Calculated properties

HSE06 with spin–orbit coupling predicts that electrons as charge carriers in Ba3Hf2TiO9 (No. 164) has a peak τ-scaled power factor σS²/τ at 300 K under the constraint abs(S) ≥ 100 μV K⁻¹ of 20 ×10¹⁰ W/(m K² s).
HSE06 with spin–orbit coupling gives electrons as charge carriers in pyrochlore Sc2Ge2O7 a peak thermoelectric power factor per relaxation time at 300 K of 23 ×10¹⁰ W/(m K² s), a peak thermoelectric power factor per relaxation time at 600 K of 32 ×10¹⁰ W/(m K² s) and a peak thermoelectric power factor per relaxation time at 900 K of 34 ×10¹⁰ W/(m K² s).
r2SCAN with spin–orbit coupling predicts that electrons as charge carriers in Ba2MgP2 (No. 36) has a peak τ-scaled power factor σS²/τ at 300 K under the constraint abs(S) ≥ 100 μV K⁻¹ of 3.5 ×10¹⁰ W/(m K² s) and a peak τ-scaled power factor σS²/τ at 600 K under the constraint abs(S) ≥ 100 μV K⁻¹ of 13 ×10¹⁰ W/(m K² s).
r2SCAN with spin–orbit coupling gives electrons as charge carriers in K3(B12H12)I (No. 166) a peak thermoelectric power factor per relaxation time at 300 K of 2.7 ×10¹⁰ W/(m K² s), a peak thermoelectric power factor per relaxation time at 600 K of 7.5 ×10¹⁰ W/(m K² s) and a peak thermoelectric power factor per relaxation time at 900 K of 14 ×10¹⁰ W/(m K² s).
r2SCAN with spin–orbit coupling predicts that electrons as charge carriers in NbOI2 (No. 5) (remark: The undoped crystal's own electrons and holes change the coefficient by 10 μV/K or more up to 10¹⁸ per cm³ at 900 K, and the second set's often at heavier doping and lower temperature too. Those values hang on the gap, and on giving electrons and holes the same relaxation time. r2SCAN usually makes a gap too narrow. HSE06 gives these bands a gap of 1.61 eV) has a peak thermoelectric power factor per relaxation time at 300 K of 15 ×10¹⁰ W/(m K² s), a peak thermoelectric power factor per relaxation time at 600 K of 28 ×10¹⁰ W/(m K² s) and a peak thermoelectric power factor per relaxation time at 900 K of 40 ×10¹⁰ W/(m K² s).
r2SCAN with spin–orbit coupling gives holes in Ca2HfZrO6 (P21/c) a peak thermoelectric power factor per relaxation time at 300 K of 9.8 ×10¹⁰ W/(m K² s), a peak thermoelectric power factor per relaxation time at 600 K of 21 ×10¹⁰ W/(m K² s) and a peak thermoelectric power factor per relaxation time at 900 K of 25 ×10¹⁰ W/(m K² s).
r2SCAN with spin–orbit coupling gives free holes in NiSi64 (No. 215) (remark: The undoped crystal's own electrons and holes change the coefficient by 10 μV/K or more up to 10¹⁸ per cm³ at 600 K and up to 10¹⁹ at 900 K, and the second set's often at heavier doping and lower temperature too. Those values, of which some even have their sign reversed, hang on the gap, and on giving electrons and holes the same relaxation time. HSE06 gives these bands a gap of 0.98 eV) a peak thermoelectric power factor per relaxation time at 300 K of 23 ×10¹⁰ W/(m K² s), a peak thermoelectric power factor per relaxation time at 600 K of 28 ×10¹⁰ W/(m K² s) and a peak thermoelectric power factor per relaxation time at 900 K of 30 ×10¹⁰ W/(m K² s).
r2SCAN with spin–orbit coupling gives electrons in CaCuScTe2Se (Cmcm) (remark: The undoped crystal's own electrons and holes change the coefficient by 10 μV/K or more up to 10¹⁸ per cm³ at 600 K and up to 10¹⁹ at 900 K, and the second set's often at heavier doping and lower temperature too. Those values, of which some even have their sign reversed, hang on the gap, and on giving electrons and holes the same relaxation time. r2SCAN usually makes a gap too narrow. HSE06 gives these bands a gap of 0.84 eV) a peak thermoelectric power factor per relaxation time at 300 K of 4.3 ×10¹⁰ W/(m K² s), a peak thermoelectric power factor per relaxation time at 600 K of 14 ×10¹⁰ W/(m K² s) and a peak thermoelectric power factor per relaxation time at 900 K of 24 ×10¹⁰ W/(m K² s).